hexagonal Pt₂Si₃ (P6₃/mmc)
functional: r2SCAN, from the optical spectrum
ω_p,intra: 6.06 eV

hexagonal Sc₂SbTe (P6₃/mmc)
functional: r2SCAN, from the optical spectrum
ω_p,intra: 3.17 eV

Y3CSe2 (P-3m1)
functional: r2SCAN, from the optical spectrum
ω_p,intra: 4.07 eV

orthorhombic RhSc₃Si₃ (Pnma)
functional: r2SCAN, from the optical spectrum
ω_p,intra: 1.79 eV

monoclinic Ba₃Ge₂N₂ (P2₁/m)
functional: r2SCAN+rVV10, from the optical spectrum
ω_p,intra: 1.97 eV

MgPd6Ga (Cmmm)
functional: r2SCAN, from the optical spectrum
ω_p,intra: 4.55 eV

orthorhombic Cd₄Rb₃ (Cmcm)
functional: r2SCAN, from the optical spectrum
ω_p,intra: 2.82 eV

tetragonal SnDy₄Te₃ (I4/mmm)
functional: r2SCAN+rVV10, from the optical spectrum
ω_p,intra: 4.25 eV

rhombohedral ordered HoTe₀.₂S₀.₈ (R3̄m)
functional: r2SCAN+rVV10, from the optical spectrum
ω_p,intra: 4.21 eV

monoclinic Sc₅S₆ (C2/m)
functional: r2SCAN, from the optical spectrum
ω_p,intra: 4.22 eV

tetragonal Al₅RhPa (P4/mmm)
functional: r2SCAN, from the optical spectrum
ω_p,intra: 4.02 eV

tetragonal W₈Ti (I4/mmm)
functional: r2SCAN, from the optical spectrum
ω_p,intra: 5.87 eV

CaNi2Ge2 (I4/mmm), wavelength: 633, thickness: 10
functional: PBEsol, from the optical spectrum
ω_p,intra: 5.28 eV

hexagonal Al₃RuNd₂ (P6₃/mmc)
functional: r2SCAN+rVV10, from the optical spectrum
ω_p,intra: 2.81 eV

tetragonal Ti₅Te₄ (I4/m)
functional: r2SCAN+rVV10, from the optical spectrum
ω_p,intra: 1.27 eV

KSrCu2Te4 (I4mm)
functional: r2SCAN+rVV10, from the optical spectrum
ω_p,intra: 4.84 eV

orthorhombic ordered AuIn₀.₅Ga₀.₅ (Pmmn)
functional: r2SCAN, from the optical spectrum
ω_p,intra: 7.30 eV

hexagonal Zr₂Sc₃Sb₃ (P6₃/mcm)
functional: r2SCAN+rVV10, from the optical spectrum
ω_p,intra: 3.03 eV

orthorhombic V₂TiC (Cmmm)
functional: r2SCAN, from the optical spectrum
ω_p,intra: 3.92 eV

tetragonal FeTi₅Sb₂ (I4/mcm)
functional: r2SCAN, from the optical spectrum
ω_p,intra: 2.55 eV

tetragonal W₃Ta₅ (P4/mmm), wavelength: 1800, thickness: 10
functional: r2SCAN+rVV10, from the optical spectrum
ω_p,intra: 6.98 eV

monoclinic FeVAs₂ (P2₁/m), wavelength: 633, thickness: 10
functional: r2SCAN, from the optical spectrum
ω_p,intra: 1.90 eV

orthorhombic Ni₃Co₅ (Cmmm)
functional: r2SCAN, from the optical spectrum
ω_p,intra: 6.82 eV

orthorhombic Al₂CoY (Cmcm)
functional: r2SCAN, from the optical spectrum
ω_p,intra: 3.67 eV

orthorhombic perovskite IrCaO₃
functional: r2SCAN, from the optical spectrum
ω_p,intra: 1.94 eV

rhombohedral HgPm₄S₂ (R3̄m)
functional: r2SCAN+rVV10, from the optical spectrum
ω_p,intra: 2.40 eV

monoclinic Y₅GeTe₅ (C2/m)
functional: r2SCAN, from the optical spectrum
ω_p,intra: 2.68 eV

hexagonal InZr₂N (P6₃/mmc)
functional: r2SCAN, from the optical spectrum
ω_p,intra: 3.73 eV

tetragonal Zn₅Fe₄ (I4/mmm)
functional: r2SCAN, from the optical spectrum
ω_p,intra: 6.53 eV

monoclinic Nb₂InO₆ (C2/m)
functional: r2SCAN, from the optical spectrum
ω_p,intra: 1.55 eV

tetragonal Ba₂O (P4/nmm)
functional: r2SCAN, from the optical spectrum
ω_p,intra: 1.00 eV

orthorhombic Ge₄SbTe₅ (Immm)
functional: r2SCAN+rVV10, from the optical spectrum
ω_p,intra: 4.37 eV